DFT results

harmonic transition-state theory on r²SCAN+rVV10//rev-vdW-DF2 gives the elementary step SiH3OCH(CH3)2* → CH3CH(CH3)O* + SiH3* over the Si termination of C49-TiSi2(021) indexed with a < c < b (remark: the same calculation in rev-vdW-DF2 missed its lab check on barriers; DFT didn't follow the whole path) a log10 k_fwd (s⁻¹) at 200 °C of 5.4, a log10 k_fwd (s⁻¹) at 300 °C of 6.6, a log10 k_fwd (s⁻¹) at 400 °C of 7.5, a base-10 logarithm of the per-site reverse rate constant in s⁻¹ at 300 °C and unit coverages of -6.2 and a log10 of the reaction probability per gas-surface collision at 300 °C of -5.7. harmonic transition-state theory on optB88-vdW//rev-vdW-DF2 predicts that the reaction MoI4* + SiH3* → MoI3* + SiH3I* on Si-terminated hexagonal MoSi2(10-11) (remark: the same calculation in rev-vdW-DF2 missed its lab check on barriers; the surface itself rearranges; close to its periodic image, so may depend on the cell's size; only an estimate, as no saddle converged; further bonds break past the saddle) has a log10 of the site-normalized forward rate constant in s⁻¹ at unit coverages, 200 °C of -1.3, a log10 of the site-normalized forward rate constant in s⁻¹ at unit coverages, 300 °C of 1.2, a log10 of the site-normalized forward rate constant in s⁻¹ at unit coverages, 400 °C of 2.9 and a base-10 logarithm of the per-site reverse rate constant in s⁻¹ at 300 °C and unit coverages of 3.7. harmonic transition-state theory on r²SCAN+rVV10//rev-vdW-DF2 gives the surface reaction CH2CHCCH2O_ads → CHCHCCH2O_ads + H_ads on single-crystal Ru(10-11) (remark: the same calculation in rev-vdW-DF2 missed its lab check on barriers) a log10 k_fwd (s⁻¹) at 200 °C of 11.2, a log10 k_fwd (s⁻¹) at 300 °C of 11.6, a log10 k_fwd (s⁻¹) at 400 °C of 11.9 and a base-10 logarithm of the per-site reverse rate constant in s⁻¹ at 300 °C and unit coverages of 8.1. harmonic transition-state theory on rev-vdW-DF2 gives Mo(OH)F4* + H* -> MoF4* + H2O* on Mo (110) (remark: this method missed its lab check on barriers; a lower path, on which other bonds change too, may exist) a log10 of the site-normalized forward rate constant in s⁻¹ at unit coverages, 200 °C of -5.3, a log10 of the site-normalized forward rate constant in s⁻¹ at unit coverages, 300 °C of -2.0 and a log10 of the site-normalized forward rate constant in s⁻¹ at unit coverages, 400 °C of 0.3. harmonic transition-state theory on optB88-vdW//rev-vdW-DF2 predicts that the reaction Ir(EtCp)(chd)* → Ir(EtCp)* + chd* on Ir(111) precovered with 1.2 (EtCp) per nm² (1.61 nm² cell, chd: 1,3-cyclohexadiene) (remark: the same calculation in rev-vdW-DF2 missed its lab check on clean surfaces' barriers; may be too fast, as any rise to the separated fragments isn't counted) has a log10 k_fwd (s⁻¹) at 200 °C of -16.1, a log10 k_fwd (s⁻¹) at 300 °C of -11.3, a log10 k_fwd (s⁻¹) at 400 °C of -7.9 and a log10 γ (reaction probability per gas-phase collision with the surface, no blocking by the layer, 300 °C) of -18.7. harmonic transition-state theory on rev-vdW-DF2 gives the elementary step IrF3* → IrF2* + F* on the Si-terminated (011) surface of IrSi (axes b < a < c) (remark: this method missed its lab check on barriers; further bonds break past the saddle) a log10 k_fwd (s⁻¹) at 200 °C of 11.9, a log10 k_fwd (s⁻¹) at 300 °C of 12.2, a log10 k_fwd (s⁻¹) at 400 °C of 12.3 and a base-10 logarithm of the per-site reverse rate constant in s⁻¹ at 300 °C and unit coverages of 2.5. harmonic transition-state theory on RPBE//rev-vdW-DF2 predicts that the reaction cyclo[CH(O)CHCH2CH2CHCH]* + O* → cyclo[CH(O)CHCH2CHCHCH]* + OH* on Rh(211) has a log10 of the site-normalized forward rate constant in s⁻¹ at unit coverages, 200 °C of 0.8, a log10 of the site-normalized forward rate constant in s⁻¹ at unit coverages, 300 °C of 2.9, a log10 of the site-normalized forward rate constant in s⁻¹ at unit coverages, 400 °C of 4.4 and a base-10 logarithm of the per-site reverse rate constant in s⁻¹ at 300 °C and unit coverages of -2.1. harmonic transition-state theory on RPBE//rev-vdW-DF2 gives the reaction Al(CH2CHCH2)(N(CH3)2)* → Al(N(CH3)2)* + CH2CHCH2* on Al/Rh-terminated RhAl(110) a log10 k_fwd (s⁻¹) at 200 °C of 9.9, a log10 k_fwd (s⁻¹) at 300 °C of 10.7, a log10 k_fwd (s⁻¹) at 400 °C of 11.2 and a base-10 logarithm of the per-site reverse rate constant in s⁻¹ at 300 °C and unit coverages of 5.8. harmonic transition-state theory on RPBE//rev-vdW-DF2 gives the reaction Cu(CH3)* + H* → Cu* + CH4* on Al-terminated θ-CuAl2(001) (remark: the saddle is only one stage's, and another may be higher; a lower minimum lies just before the saddle; DFT didn't follow the whole path) a log10 of the site-normalized forward rate constant in s⁻¹ at unit coverages, 200 °C of 4.3, a log10 of the site-normalized forward rate constant in s⁻¹ at unit coverages, 300 °C of 5.7 and a log10 of the site-normalized forward rate constant in s⁻¹ at unit coverages, 400 °C of 6.8. harmonic transition-state theory on RPBE//rev-vdW-DF2 gives the reaction CH3CO* → CH2CO* + H* on Ni(111) a log10 k_fwd (s⁻¹) at 200 °C of 3.6, a log10 k_fwd (s⁻¹) at 300 °C of 5.1, a log10 k_fwd (s⁻¹) at 400 °C of 6.2 and a base-10 logarithm of the per-site reverse rate constant in s⁻¹ at 300 °C and unit coverages of 8.4. harmonic transition-state theory on r²SCAN+rVV10//rev-vdW-DF2 predicts that the reaction Ta(HN(CH3)2)(NH)* → Ta(NH)* + HN(CH3)2* on N-terminated ε-TaN(10-11) (remark: the same calculation in rev-vdW-DF2 missed its lab check on barriers; the barrier may be too low, as DFT didn't follow the whole path; the barrier may be far too high, as the path may not begin at the reactant's lowest pose) has a log10 k_fwd (s⁻¹) at 200 °C of 1.0, a log10 k_fwd (s⁻¹) at 300 °C of 3.1, a log10 k_fwd (s⁻¹) at 400 °C of 4.6 and a base-10 logarithm of the per-site reverse rate constant in s⁻¹ at 300 °C and unit coverages of 1.6. harmonic transition-state theory on RPBE//rev-vdW-DF2 predicts that the reaction TiCpCl3* → TiCpCl2* + Cl* on Si-terminated TiSi(210) (axes b < c < a) has a log10 k_fwd (s⁻¹) at 200 °C of 12.5, a log10 k_fwd (s⁻¹) at 300 °C of 12.5, a log10 k_fwd (s⁻¹) at 400 °C of 12.5, a base-10 logarithm of the per-site reverse rate constant in s⁻¹ at 300 °C and unit coverages of 7.5 and a log10 of the reaction probability per gas-surface collision at 300 °C of -3.9. harmonic transition-state theory on rev-vdW-DF2 gives the reaction Al(CH3CH(CH2)CH3)3I* → Al(CH3CH(CH2)CH3)3* + I* on Al-terminated Al3Ta(110) (remark: this method missed its lab check on barriers; only an estimate, as no saddle converged) a log10 k_fwd (s⁻¹) at 200 °C of 8.5, a log10 k_fwd (s⁻¹) at 300 °C of 9.3, a log10 k_fwd (s⁻¹) at 400 °C of 9.8 and a base-10 logarithm of the per-site reverse rate constant in s⁻¹ at 300 °C and unit coverages of 9.3. harmonic transition-state theory on optB88-vdW//rev-vdW-DF2 predicts that the reaction cyclo[CH2CH2CHCHCH]* → CpH* + H* on Si-terminated HfSi(210) (axes b < c < a) (remark: the same calculation in rev-vdW-DF2 missed its lab check on barriers) has a log10 k_fwd (s⁻¹) at 200 °C of 7.6, a log10 k_fwd (s⁻¹) at 300 °C of 8.6, a log10 k_fwd (s⁻¹) at 400 °C of 9.3 and a base-10 logarithm of the per-site reverse rate constant in s⁻¹ at 300 °C and unit coverages of 8.4. harmonic transition-state theory on optB88-vdW//rev-vdW-DF2 predicts that the Rh(CH2CHCH2)2* → Rh(CH2CHCH2)(CH2CHCH)* + H* step on the Si-terminated RhSi(011) slab (MnP prototype, axes b < a < c) (remark: the same calculation in rev-vdW-DF2 missed its lab check on barriers) has a log10 k_fwd (s⁻¹) at 200 °C of 5.2, a log10 k_fwd (s⁻¹) at 300 °C of 6.5, a log10 k_fwd (s⁻¹) at 400 °C of 7.4 and a base-10 logarithm of the per-site reverse rate constant in s⁻¹ at 300 °C and unit coverages of 4.6. harmonic transition-state theory on RPBE//rev-vdW-DF2 gives HCN(ads) → CN(ads) + H(ads) on CoSi2(110) with mixed Co/Si termination a log10 k_fwd (s⁻¹) at 200 °C of 4.1, a log10 k_fwd (s⁻¹) at 300 °C of 5.7, a log10 k_fwd (s⁻¹) at 400 °C of 6.8, a base-10 logarithm of the per-site reverse rate constant in s⁻¹ at 300 °C and unit coverages of 8.1 and a log10 of the reaction probability per gas-surface collision at 300 °C of -5.0. harmonic transition-state theory on rev-vdW-DF2 predicts that TaCl4* → TaCl3* + Cl* on the Si-terminated TaSi2(10-12) surface (remark: this method missed its lab check on barriers) has a log10 k_fwd (s⁻¹) at 200 °C of 12.3, a log10 k_fwd (s⁻¹) at 300 °C of 12.3 and a log10 k_fwd (s⁻¹) at 400 °C of 12.3. harmonic transition-state theory on RPBE//rev-vdW-DF2 gives Al(C2H5)F2* → AlF2* + C2H5* on Al/Ni-terminated NiAl(110) a log10 k_fwd (s⁻¹) at 200 °C of 3.3, a log10 k_fwd (s⁻¹) at 300 °C of 4.9, a log10 k_fwd (s⁻¹) at 400 °C of 6.1, a base-10 logarithm of the per-site reverse rate constant in s⁻¹ at 300 °C and unit coverages of 9.8 and a log10 of the reaction probability per gas-surface collision at 300 °C of -5.1. harmonic transition-state theory on rev-vdW-DF2 predicts that Ti(CH3)Cl2* + AlH3Cl* → TiH(CH3)Cl2* + AlH2Cl* on Al3Ti(110) (Al termination) (remark: this method missed its lab check on barriers) has a log10 of the site-normalized forward rate constant in s⁻¹ at unit coverages, 200 °C of 10.1, a log10 of the site-normalized forward rate constant in s⁻¹ at unit coverages, 300 °C of 10.6, a log10 of the site-normalized forward rate constant in s⁻¹ at unit coverages, 400 °C of 10.9 and a base-10 logarithm of the per-site reverse rate constant in s⁻¹ at 300 °C and unit coverages of 6.9. harmonic transition-state theory on optB88-vdW//rev-vdW-DF2 predicts that the reaction SiH2CH3* → CH3* + SiH2* on Ni-terminated δ-Ni2Si(100) (axes b < a < c) (remark: the same calculation in rev-vdW-DF2 missed its lab check on barriers) has a log10 k_fwd (s⁻¹) at 200 °C of 1.3, a log10 k_fwd (s⁻¹) at 300 °C of 3.3, a log10 k_fwd (s⁻¹) at 400 °C of 4.6 and a base-10 logarithm of the per-site reverse rate constant in s⁻¹ at 300 °C and unit coverages of 10.6. harmonic transition-state theory on rev-vdW-DF2 predicts that the reaction Ti(HN(CH3)2)Cp(NH)* → TiCp(NH)* + HN(CH3)2* on N/Ti-terminated TiN(100) (remark: this method missed its lab check on barriers; no saddle, as the path falls straight to the products) has a log10 k_fwd (s⁻¹) at 200 °C of 10.1, a log10 k_fwd (s⁻¹) at 300 °C of 10.7, a log10 k_fwd (s⁻¹) at 400 °C of 11.2 and a base-10 logarithm of the per-site reverse rate constant in s⁻¹ at 300 °C and unit coverages of 8.8. harmonic transition-state theory on rev-vdW-DF2 gives the elementary step CH3NCH2* → CH2NCH2* + H* on the Si-terminated (011) surface of PtSi (axes b < a < c) (remark: this method missed its lab check on barriers; the barrier may be too low, as DFT didn't follow the whole path) a log10 k_fwd (s⁻¹) at 200 °C of 1.0, a log10 k_fwd (s⁻¹) at 300 °C of 2.9, a log10 k_fwd (s⁻¹) at 400 °C of 4.3, a base-10 logarithm of the per-site reverse rate constant in s⁻¹ at 300 °C and unit coverages of 5.5 and a log10 of the reaction probability per gas-surface collision at 300 °C of 0.0. harmonic transition-state theory on RPBE//rev-vdW-DF2 gives IrH(PF3)2(ads) → Ir(PF3)2(ads) + H(ads) on IrAl(110) with mixed Al/Ir termination a log10 k_fwd (s⁻¹) at 200 °C of 11.4, a log10 k_fwd (s⁻¹) at 300 °C of 11.7, a log10 k_fwd (s⁻¹) at 400 °C of 11.9 and a base-10 logarithm of the per-site reverse rate constant in s⁻¹ at 300 °C and unit coverages of 9.8. harmonic transition-state theory on optB88-vdW//rev-vdW-DF2 predicts that CH3NH* → CH3* + NH* on Si-terminated NiSi2(111) (remark: the same calculation in rev-vdW-DF2 missed its lab check on barriers) has a log10 k_fwd (s⁻¹) at 200 °C of -13.8, a log10 k_fwd (s⁻¹) at 300 °C of -9.2, a log10 k_fwd (s⁻¹) at 400 °C of -5.9 and a base-10 logarithm of the per-site reverse rate constant in s⁻¹ at 300 °C and unit coverages of -8.8.